Task: estimate the r2SCAN result for V2Fe5SiB2 (space group #127).
Answer: net moment 0.00 μB/atom

Q: What does r2SCAN give for TaCoIr2 (space group #123)?
A: The net moment is 0.00 μB/atom.

Task: estimate the r2SCAN result for Na3Sr2OsO6 (space group #12).
Answer: net moment 0.00 μB/atom

Task: estimate the r2SCAN+U result for MgNi2TeO6 (space group #14).
Answer: net moment 0.00 μB/atom

Q: What does r2SCAN+U give for Co2Fe3W(PO4)6 (space group #146)?
A: The net moment is 0.11 μB/atom.

Task: estimate the r2SCAN+rVV10 result for Rb3La2CeTe6 (space group #12).
Answer: net moment 0.08 μB/atom

Task: estimate the r2SCAN result for FeRh6Pt2 (space group #136).
Answer: net moment 0.00 μB/atom

Task: estimate the r2SCAN result for LaFeRuP2 (space group #119).
Answer: net moment 0.00 μB/atom

Task: estimate the r2SCAN+U+rVV10 result for Tl3Mn2SnBr9 (space group #164).
Answer: net moment 0.00 μB/atom

Task: estimate the r2SCAN+rVV10 result for C16H12B2Mn2O6 (space group #14).
Answer: net moment 0.00 μB/atom

Task: estimate the r2SCAN result for Rb2TlCu2F7 (space group I4/mmm).
Answer: net moment 0.00 μB/atom

Task: estimate the r2SCAN+U result for Li7W5O16 (space group #1).
Answer: net moment 0.00 μB/atom

Q: What does r2SCAN+U+rVV10 give for K3Cr2Cl7 (space group #139)?
A: The net moment is 0.67 μB/atom.

Task: estimate the r2SCAN result for CrRu5Ir6 (space group #65).
Answer: net moment 0.00 μB/atom

Task: estimate the r2SCAN result for CrSiSe2F (space group P4/mmm).
Answer: net moment 0.00 μB/atom

Q: What does r2SCAN give for Am2PN4 (space group #62)?
A: The net moment is 1.57 μB/atom.

Q: What does r2SCAN give for VMoRh3 (space group #15)?
A: The net moment is 0.00 μB/atom.

Q: What does r2SCAN+rVV10 give for SrVP (space group #129)?
A: The net moment is 0.00 μB/atom.

Q: What does r2SCAN+U give for CaTi2O4-type MgCr2O4?
A: The net moment is 0.00 μB/atom.

Task: estimate the r2SCAN+U+rVV10 result for Rb2WI2Br4 (space group I4/mmm).
Answer: net moment 0.00 μB/atom

Task: estimate the r2SCAN+U result for SrMn2(P2O7)2 (space group P-1).
Answer: net moment 0.00 μB/atom

Q: What does r2SCAN+rVV10 give for V2Se3S (space group #6)?
A: The net moment is 0.36 μB/atom.

Q: What does r2SCAN+rVV10 give for Na3Y2PaSe6 (space group #12)?
A: The net moment is 0.00 μB/atom.

Task: estimate the r2SCAN+rVV10 result for K4Sc3PaTe8 (space group R-3m).
Answer: net moment 0.01 μB/atom